harmonic transition-state theory on optB88-vdW//rev-vdW-DF2 gives the elementary step CH$_3$CH$_2$OH* → CH$_2$CH$_2$OH* + H* on CH$_3$-covered Ru(0001) with 5.9 preadsorbed CH$_3$ per nm² (surface cell area 1.02 nm²) (remark: the same calculation in rev-vdW-DF2 missed its lab check on clean surfaces' barriers) a log10 of the rate constant of the forward reaction in s⁻¹ at 200 °C of 3.9, a log10 of the rate constant of the forward reaction in s⁻¹ at 300 °C of 5.3, a log10 of the rate constant of the forward reaction in s⁻¹ at 400 °C of 6.3, a lg(k$_{rev}$/s⁻¹) at 300 °C, site-normalised, unit coverages of 4.7 and a base-10 logarithm of the reaction probability per incident gas molecule at 300 °C, if not blocked by the layer of -5.7.
harmonic transition-state theory on optB88-vdW//rev-vdW-DF2 gives the surface reaction in which Rh(chd)* splits into Rh(cyclo[CH$_2$CHCHCHCHCH])* and H* on a Rh(100) slab (chd: 1,3-cyclohexadiene) (remark: the same calculation in rev-vdW-DF2 missed its lab check on barriers) a log10 of the rate constant of the forward reaction in s⁻¹ at 200 °C of 5.3, a log10 of the rate constant of the forward reaction in s⁻¹ at 300 °C of 6.6 and a log10 of the rate constant of the forward reaction in s⁻¹ at 400 °C of 7.6.
harmonic transition-state theory on optB88-vdW//rev-vdW-DF2 predicts that the reaction Si3H8* → SiH3SiH2* + SiH3* on Si-terminated PtSi(011) (axes b < a < c) precovered with 6.3 Cl per nm² (1.58 nm² cell) (remark: the same calculation in rev-vdW-DF2 missed its lab check on clean surfaces' barriers) has a log10 of the rate constant of the forward reaction in s⁻¹ at 200 °C of -9.2, a log10 of the rate constant of the forward reaction in s⁻¹ at 300 °C of -5.6, a log10 of the rate constant of the forward reaction in s⁻¹ at 400 °C of -3.1 and a base-10 logarithm of the reaction probability per incident gas molecule at 300 °C, if not blocked by the layer of -17.9.
harmonic transition-state theory on RPBE//rev-vdW-DF2 gives the reaction NO* → N* + O* on Al/Cu-terminated θ-CuAl2(101) a log10 of the rate constant of the forward reaction in s⁻¹ at 200 °C of 12.5, a log10 of the rate constant of the forward reaction in s⁻¹ at 300 °C of 12.6 and a log10 of the rate constant of the forward reaction in s⁻¹ at 400 °C of 12.7.
harmonic transition-state theory on optB88-vdW//rev-vdW-DF2 gives the reaction Ir(cod)(Cp)* + O* → Ir(cyclo[CCHCHCHCH])(cod)* + OH* on Ir(211) precovered with 7.7 O per nm² (1.82 nm² cell, cod: 1,5-cyclooctadiene) (remark: the same calculation in rev-vdW-DF2 missed its lab check on clean surfaces' barriers; the barrier may be too low, as DFT didn't follow the whole path; may be too fast, as any rise to the separated fragments isn't counted) a common logarithm of the rate constant of the forward reaction in s⁻¹ per site, at 200 °C and unit coverages of 6.0, a common logarithm of the rate constant of the forward reaction in s⁻¹ per site, at 300 °C and unit coverages of 7.2 and a common logarithm of the rate constant of the forward reaction in s⁻¹ per site, at 400 °C and unit coverages of 8.1.
harmonic transition-state theory on rev-vdW-DF2 predicts that the reaction MoF6* + SiI3* → MoF5* + SiFI3* on Si-terminated hexagonal MoSi2(10-11) (remark: this method missed its lab check on barriers; the surface itself rearranges; an adsorbate has partly split; a much lower path may exist; only an estimate, as no saddle converged; further bonds break past the saddle) has a common logarithm of the rate constant of the forward reaction in s⁻¹ per site, at 200 °C and unit coverages of -7.8, a common logarithm of the rate constant of the forward reaction in s⁻¹ per site, at 300 °C and unit coverages of -4.3 and a common logarithm of the rate constant of the forward reaction in s⁻¹ per site, at 400 °C and unit coverages of -1.9.
harmonic transition-state theory on rev-vdW-DF2 predicts that the reaction Ni(EtCp)2* → Ni(cyclo[C(CHCH3)CHCHCHCH])(EtCp)* + H* on Al/Ni-terminated NiAl(110) precovered with 4.9 C2H5 per nm² (surface cell area 1.64 nm²) (remark: this method missed its lab check on clean surfaces' barriers; may be too fast, as any rise to the separated fragments isn't counted) has a log10 of the rate constant of the forward reaction in s⁻¹ at 200 °C of 5.5, a log10 of the rate constant of the forward reaction in s⁻¹ at 300 °C of 6.8, a log10 of the rate constant of the forward reaction in s⁻¹ at 400 °C of 7.7 and a base-10 logarithm of the reaction probability per incident gas molecule at 300 °C, if not blocked by the layer of -5.4.
harmonic transition-state theory on RPBE//rev-vdW-DF2 predicts that the reaction HfHCp(NH)* → HfH(Cp)* + NH* on Hf/N-terminated HfN(100) has a log10 of the rate constant of the forward reaction in s⁻¹ at 200 °C of -9.4, a log10 of the rate constant of the forward reaction in s⁻¹ at 300 °C of -5.5, a log10 of the rate constant of the forward reaction in s⁻¹ at 400 °C of -2.8 and a lg(k$_{rev}$/s⁻¹) at 300 °C, site-normalised, unit coverages of 9.5.
harmonic transition-state theory on r2SCAN+rVV10//rev-vdW-DF2 predicts that the reaction Ti(N(CH3)2)2Cl2* → Ti(N(CH3)2)Cl2* + N(CH3)2* on Si-terminated C54-TiSi2(111) precovered with 5.1 I per nm² (surface cell area 1.36 nm²) (remark: the same calculation in rev-vdW-DF2 missed its lab check on clean surfaces' barriers; the surface itself rearranges; only an estimate, as no saddle converged; may be too fast, as any rise to the separated fragments isn't counted) has a log10 of the rate constant of the forward reaction in s⁻¹ at 200 °C of 1.6, a log10 of the rate constant of the forward reaction in s⁻¹ at 300 °C of 3.2 and a log10 of the rate constant of the forward reaction in s⁻¹ at 400 °C of 4.3.
harmonic transition-state theory on RPBE//rev-vdW-DF2 predicts that breakdown of SiH$_3$SiH$_2$SiH$_2$ already adsorbed on Co/Si-terminated CoSi$_2$(110) into SiH$_2$SiH$_2$* and SiH$_3$* (remark: a bond is so stretched that an adsorbate may be little more than its pieces; the barrier may be far too high, as the path may not begin at the reactant's lowest pose; no saddle, as the path falls straight to the products) has a log10 of the rate constant of the forward reaction in s⁻¹ at 200 °C of 6.6, a log10 of the rate constant of the forward reaction in s⁻¹ at 300 °C of 7.6 and a log10 of the rate constant of the forward reaction in s⁻¹ at 400 °C of 8.3.
harmonic transition-state theory on r2SCAN+rVV10//rev-vdW-DF2 gives the Mo((CH$_3$)$_3$CN)2(N(CH$_3$)$_2$)2* → Mo((CH$_3$)$_3$CN)(N(CH$_3$)$_2$)2* + (CH$_3$)$_3$CN* step on Mo(110) with a preadsorbed CH$_3$ layer of 5.7 nm⁻² (surface cell area 1.75 nm²) (remark: the same calculation in rev-vdW-DF2 missed its lab check on clean surfaces' barriers; getting through the layer probably has a higher barrier; may be too fast, as any rise to the separated fragments isn't counted) a log10 of the rate constant of the forward reaction in s⁻¹ at 200 °C of 1.1, a log10 of the rate constant of the forward reaction in s⁻¹ at 300 °C of 2.0, a log10 of the rate constant of the forward reaction in s⁻¹ at 400 °C of 2.6 and a base-10 logarithm of the reaction probability per incident gas molecule at 300 °C, if not blocked by the layer of -8.8.
harmonic transition-state theory on RPBE//rev-vdW-DF2 predicts that the reaction CH* → C* + H* on Al-terminated D023-ZrAl3(110) (remark: the surface itself rearranges) has a log10 of the rate constant of the forward reaction in s⁻¹ at 200 °C of -4.4, a log10 of the rate constant of the forward reaction in s⁻¹ at 300 °C of -1.4, a log10 of the rate constant of the forward reaction in s⁻¹ at 400 °C of 0.8 and a lg(k$_{rev}$/s⁻¹) at 300 °C, site-normalised, unit coverages of 4.7.